Calculated properties

amorphous In-Ga-Zn oxide (In:Ga:Zn = 2:1:2), Zn atom (with a share of the trapped electrons; neighbours O at 1.95 and 2.05 Å; H at 1.69 Å; nearest metal In at 2.54 Å; 1.69 Å from the defect) at an O vacancy with one H 2.2 Å away (charge -1; as H on metal; the missing O was bonded to 2 In and 1 Zn; the metals nearest to the vacant site are Zn at 1.7 Å, In at 2.0 Å, In at 2.4 Å, Zn at 2.9 Å and Ga at 3.5 Å) / r²SCAN ΔSCF (remark: not checked against measurements; a learned potential made the glass; metals trap two of the electrons, and in HSE06 such forms are almost never as stable as charge +1; without the cell's charged background, about 0.2 eV higher per unit of positive charge) / core-level Zn 2p binding-energy shift (relative to its element's mean in the defect-free film) 0.47 eV
a-InGaZnO (In:Ga:Zn = 4:2:3), H atom (neighbours Ga at 1.56 Å (which has 2 O); nearest O at 2.44 and 2.53 Å) at an O vacancy holding two H (charge 0; as two H on metals; the missing O was bonded to 1 In, 1 Ga and 2 Zn; nearest metals Ga at 1.6 Å, Zn at 1.9 Å, In at 2.5 Å, Zn at 2.7 Å and Zn at 3.4 Å) / LAK on r²SCAN geometries (remark: such values missed their lab check, which had only other elements; a learned potential made the glass) / quadrupole coupling C_Q of ²H 0.081 MHz / field-gradient asymmetry η 0.09
Al2O3/Si(001) stack, Si dangling bond (backed by two Si and one O) (charge +1; 0.1 Å into the Si from the interface; nearest its centre are Si at 0.0 Å, O at 1.7 Å and O at 1.8 Å) in a stack / PBEsol on HSE06 geometries (remark: atoms' shifts narrowly missed their lab check; one small model of the interface) / initial-state O 1s binding-energy shift caused by the defect (one atom 3.3 Å from the defect's centre) 0.07 eV / initial-state Si 2p binding-energy shift caused by the defect (one atom 3.3 Å from the defect's centre) 0.61 eV / initial-state O 1s binding-energy shift caused by the defect (one atom 3.5 Å from the defect's centre) 0.54 eV / initial-state Al 2p binding-energy shift caused by the defect (one atom 3.6 Å from the defect's centre) 1.65 eV / initial-state O 1s binding-energy shift caused by the defect (one atom 3.8 Å from the defect's centre, the lower in value of 2 sorts there) 0.19 eV / initial-state O 1s binding-energy shift caused by the defect (one atom 3.8 Å from the defect's centre, the higher in value of 2 sorts there) 0.36 eV
monoclinic ZrO2, La on the Zr site, net spin 1 μB at charge 0 and 0 μB at charge -1 / r²SCAN (remark: the same atoms are lower as another defect; the host also self-traps holes; from an extrapolated curve; such barriers missed their lab check, and real ones can be far lower) / classical capture barrier from the configuration-coordinate curves (hole capture at charge -1) 0.12 eV / Marcus capture barrier (hole capture at charge -1) 0.17 eV
B-O bond of B(OH)F-OSi(OH)3 (model cluster of borosilicate glass) cleaved in water by HF with added H3PO4, 3 further explicit waters, etchant at 1 mol/L, its parts already together, associative path / PBE0-D3(BJ)/SMD//B3LYP-D4 (remark: this method missed its lab check) / Gibbs energy of the reactant complex relative to the separated reactants (25 °C) 11.1 kJ/mol / Gibbs energy of the first transition state relative to the separated reactants (B-F forms and H transfer, 25 °C) 32.3 kJ/mol / Gibbs energy of the first intermediate relative to the separated reactants (adduct, 25 °C) -9.7 kJ/mol / Gibbs energy of the second transition state relative to the separated reactants (2 H transfers, 25 °C) 5.1 kJ/mol / Gibbs energy of the second intermediate relative to the separated reactants (adduct, 25 °C) -22.7 kJ/mol / Gibbs energy of the product complex relative to the separated reactants (25 °C) -19.7 kJ/mol
reaction of the OH⁻ anion with SiF3–OSi(OH)3 (model compound for SiO2) that cleaves the Si–O linkage in water, 4 further explicit waters, etchant at 1 mol/L, associative path / PBE0-D3(BJ)/SMD//B3LYP-D4 (remark: this method missed its lab check) / Gibbs energy of the fourth transition state relative to the separated reactants (Si-O breaks and 2 H transfers, 25 °C) -18.1 kJ/mol / Gibbs energy of the product complex relative to the separated reactants (25 °C) -74.2 kJ/mol
aniline adsorbed on amorphous Ta2O5 with 4.7 OH per nm², coverage 0.79 per nm², intact / r²SCAN+rVV10 (remark: one small patch, and a learned potential made the glass; the surface is metastable, as it has a lower form) / deformation energy of the surface 0.33 eV / deformation energy of the adsorbate 0.10 eV / interaction energy of the deformed adsorbate and surface -1.76 eV / nonlocal dispersion term of the adsorption energy -0.46 eV
Pt(CH3)3Cp adsorbed on Si-terminated PtSi(011) (axes b < a < c) precovered with 15.8 Si per nm², 1.58 nm² cell / r²SCAN+rVV10//rev-vdW-DF2 (remark: the same calculation in rev-vdW-DF2 missed its lab check on clean surfaces; the search may have missed a lower arrangement of the layer; it binds differently on the clean surface) / change in adsorption energy from the clean surface (positive if weaker) 0.38 eV
the aqueous oxidation of the Si-Si bond of SiH(SiH3)F-SiH3 (a cluster model of silicon) by H2O2 with F⁻, 3 further explicit waters, etchant at 1 mol/L, its parts already together, multistep oxidation / ωB97M-V/SMD//B3LYP-D4 (remark: this method missed its lab check; no saddle was found, so a constrained structure stands in for it) / electronic energy of the first transition state relative to the separated reactants (Si-O forms and H transfer) -9.6 kJ/mol
bare β-Si3N4(10-10), surface Si atom (bonded to 3 N, and to F of the adsorbate; 0.1 Å above the adsorbate-free surface's top heavy atom) beside intact adsorbed HF, coverage 0.76 per nm² / HSE06 ΔSCF on r²SCAN+rVV10 geometries (remark: its lab check passed, but had no case like this; at best metastable, as a reacted form is lower) / core-level Si 2p3/2 binding energy (from the vacuum level of the adsorbate-free surface, calibrated to one measured line) 108.76 eV / core-level Si 2p3/2 binding-energy shift (relative to the substrate's own line) 1.33 eV
indium gallium oxide (amorphous, 3 In per 1 Ga), Ga atom (with a share of the trapped electrons; neighbours O at 1.85, 1.90 and 1.92 Å; nearest metal Ga at 3.06 Å; 1.7 Å from the defect) at an O vacancy (charge 0; the missing O was bonded to 2 In and 2 Ga; nearest metals Ga at 1.7 Å, In at 2.3 Å, Ga at 2.4 Å, In at 2.5 Å and Ga at 3.5 Å) / r²SCAN (remark: such values missed their lab check; a learned potential made the glass; the structure isn't a minimum in HSE06; it may ionize in a larger cell) / quadrupole coupling C_Q of ⁷¹Ga 10.2 MHz / field-gradient asymmetry η 0.43
aqueous reaction in which water, with help from H3PO4, splits the Si-N bond of SiH(NH2)2-NHSiH3 (a molecular model of polysilazane or H-rich nitride), 3 further explicit waters, etchant at 1 mol/L, associative path / ωB97M-V/SMD//B3LYP-D4 (remark: this method missed its lab check; probably overstates the barrier, as another protonated group would leave first; another of the molecules may react from a side branch more easily; ωB97M-V's Si-N barriers are far below those from measured etch rates) / Gibbs energy barrier at 25 °C (largest rise from the reactants or any minimum reached first) 52.1 kJ/mol / log10 of the Eyring rate per bond in s⁻¹ (25 °C, 1 mol/L of etchant) 3.7
extra H atom at an interstitial site near the amorphous HfO2/amorphous Al2O3 interface, 2.7 Å into the amorphous HfO2 from interface 1, bonded to 1 O at charge +1, bonded to 2 Hf at charge -1 / HSE (remark: one site in one model; includes a wider rearrangement of the stack; its depth differs with its charge; this method missed its lab check; includes rebonding) / mass-weighted displacement ΔQ between the charge states (+1/-1) 17.0 amu^½ Å
chlorinated monoclinic HfO2(-111), with 9.2 Cl per nm², reaction Hf(CF3COO)3* + Cl* + CF3COOH(g) → Hf(CF3COO)4* + HCl(g) at a top Hf atom (originally bonded to 4 O and 3 Cl), 1.31 nm² cell / HSE06-D3(BJ)//r²SCAN+rVV10 (remark: not checked against measurements; includes the strain of a crowded layer; may include a rearrangement of the surface) / reaction energy of the ligand's uptake 0.01 eV
rhombohedral Bi2Se3, interstitial Pd atom / HSE (remark: a lower state may be missing; spin-orbit coupling matters here, and is left out; less sure for a partly filled d or f shell; this method missed its lab check) / transition level above valence band (+1/0) 0.49 eV / transition level below conduction band (+1/0) 0.35 eV
3C-SiC (F-43m), Rh on the Si site, 3C polytype, charge -1, spin 1, about Cs symmetry, nucleus: Si with 4 C at 1.87 to 1.90 Å, 3.08 Å from the atom with the most spin, mean of 2 alike / PBEsol on HSE06 geometries (remark: the ground state is unsure; the isotropic part lacks core polarization) / isotropic ²⁹Si hyperfine coupling a -0.28 MHz / axial ²⁹Si hyperfine coupling b (A∥ = a + 2b) -0.21 MHz
gas-phase reaction between TaCl5 and SiHCl yielding the insertion product Ta(SiHCl2)Cl4 / ωB97M-V//ωB97X-D3(BJ) (remark: this method missed its lab check on transition metals' reaction enthalpies; an atom bridges the metal and another atom in the product) / reaction enthalpy at 298 K -162.6 kJ/mol / Gibbs energy of reaction at 100 °C and 1 bar -101.8 kJ/mol / Gibbs energy of reaction at 200 °C and 1 bar -85.1 kJ/mol / Gibbs energy of reaction at 300 °C and 1 bar -68.6 kJ/mol / Gibbs energy of reaction at 400 °C and 1 bar -52.1 kJ/mol
a single Zn adatom on Rh(111) / transition-state theory on PBEsol (remark: the same calculation in r2SCAN+rVV10 missed its lab check on barriers; only a scale, as the barrier is under 3 kT) / rate per path of hopping in the easiest direction (250 °C) 1.6e+11 s⁻¹ / rate per path of hopping in the easiest direction (400 °C) 2.8e+11 s⁻¹
bare bixbyite Y2O3(111), etch step CH2F2(g) → CH2F (on 1 O and 1 Y) + F (on 3 Y) (CH2F2 breaking its C-F bond), 1.94 nm² cell / HSE06-D3(BJ)//r²SCAN+rVV10 / theoretical gap of the thin slab with its surface states (before the step) 4.36 eV / highest occupied level of the slab (before the step, relative to vacuum) -6.38 eV / lowest unoccupied level of the slab (before the step, relative to vacuum) -2.01 eV / theoretical gap of the thin slab with its surface states (at the transition state) 2.35 eV / theoretical gap of the thin slab with its surface states (with the products adsorbed) 4.38 eV
Ga2O3 with an amorphous structure, Ga atom (bonded to 4 O; 3.29 Å from the defect) (the higher in coupling of 2 such) at interstitial H (charge -1; as H on metal; nearest metals Ga at 1.6 Å, Ga at 1.8 Å, Ga at 3.3 Å, Ga at 3.3 Å and Ga at 3.4 Å) / LAK on r²SCAN geometries (remark: such values missed their lab check; a learned potential made the glass; usually not the lowest form at this charge; the sign means little, as η is near 1) / quadrupole coupling C_Q of ⁷¹Ga 26.9 MHz
aqueous reaction H2O + H16GeOSi9 (SMILES [OH][Ge]12[SiH2][SiH]3[SiH2][SiH]([SiH2][SiH]([SiH2]3)[SiH2]1)[SiH2]2) → H18GeO2Si9 (SMILES [OH][Ge]1([OH])[SiH2][SiH]2[SiH2][SiH]([SiH3])[SiH2][SiH]([SiH2]2)[SiH2]1), undissociated molecules at 1 mol/L in pure water, no explicit solvent / ωB97M-V/C-PCM//B3LYP-D4 (remark: checked against only a few measurements) / Gibbs energy of reaction at 25 °C 13.1 kJ/mol
Cl loss from adsorbed NiCl2 to give NiCl* and Cl* on Al/Ni-terminated NiAl(110) with 12.8 atoms/nm² of predeposited Al, 0.94 nm² cell / harmonic transition-state theory on RPBE//rev-vdW-DF2 (remark: it may split as it lands) / log10 of the forward rate constant in s⁻¹ (200 °C) 5.5 / log10 of the forward rate constant in s⁻¹ (300 °C) 6.7 / log10 of the forward rate constant in s⁻¹ (400 °C) 7.6
MFM capacitor at V = 0 (film: Pca21 Hf0.5Zr0.5O2 (001), both electrodes: IrO2 (100) with O termination), 8 cation planes thick, ordered alloy, rutile IrO2 strained to fit the film, abrupt single-domain model, polarization counted from cubic fluorite, with 1 O removed for each outermost cation at its top interface, polarized toward the top interface / TASK on r²SCAN+rVV10 geometries (remark: not checked against measurements; some inner layers became tetragonal or distorted; an electrode reconstructed) / out-of-plane electric field in the film (negative if it opposes the polarization) -12.1 MV/cm
hydroxylated α-Al2O3(0001), with 15.3 bridging OH per nm², Al atom (in AlHO; bonded to O, and to 3 O of the surface) of the adsorbed product of the step (O)2AlCl* + H2O → (O)2Al(OH)* + HCl (earlier: AlCl3 monomer binds at O-H and loses Cl as HCl, then the grafted group loses Cl as HCl to another O-H), coverage 0.73 per nm² / r²SCAN ΔSCF on r²SCAN+rVV10 geometries (remark: its lab check passed, but had no case like this; the product may have lower forms) / core-level Al 2p3/2 binding-energy shift (relative to the substrate's own line) -0.05 eV / initial-state part of the Al 2p3/2 shift (relative to the substrate's own line) -0.62 eV / final-state (screening) part of the Al 2p3/2 shift (relative to the substrate's own line) 0.57 eV